compound & symmetry & theory & theoretical electronic band gap E_g with SOC included [eV] \\
\hline
TaNiSi & P2₁/m & r2SCAN & 0.00 \\
NiPd₆Sn & P4/mmm & r2SCAN & 0.00 \\
La₆PtS₅ & C2/m & HSE06 & 0.00 \\
Ta₃CS₃ & P2₁/m & HSE06 & 0.00 \\
TiIrTe₄ & P2/m & r²SCAN+rVV10 & 0.00 \\
KPb(CO₃)₂ & C2/c & r2SCAN & 0.00 \\
Sr4MnSn3O12 & Im-3m & HSE06 & 3.23 \\
TlAg2TeBr8 & P2/m & r²SCAN+rVV10 & 0.00 \\
ZrPt₆Zn & P4/mmm & r2SCAN & 0.00 \\
Sc3Au2Zn2 & Cmmm & r2SCAN & 0.00 \\
YAuGeTe3 & Cmcm & HSE06 & 0.00 \\
AuSn₃As₂ & Immm & r2SCAN & 0.00 \\
TaCrP₄ & Cm & r2SCAN & 0.00 \\
Sr₅Ag₂Bi₅ & C2/m & r²SCAN+rVV10 & 0.00 \\
Sc₄Rh₂AuIn & R3̄m & r2SCAN & 0.00 \\
GdYbSe₃ & Cmcm & r²SCAN+rVV10 & 0.00 \\
Ba4Sb2N & I4/mmm & r²SCAN+rVV10 & 0.00 \\
FeRh₄Ir₄ & I4/mmm & r2SCAN & 0.00 \\
La₃BiNTe & P2₁/m & HSE06 & 0.00 \\
BiRe₂O₆ & C2/c & HSE06 & 0.00 \\
W₂Ni₃Si & P6₃/mmc & r2SCAN & 0.00 \\
ZrTiBi & I4/mmm & r2SCAN & 0.00 \\
Ba₂AuSb & P4/mmm & r²SCAN+rVV10 & 0.00 \\
RbCuAm2S4 & Cmcm & r2SCAN & 0.00 \\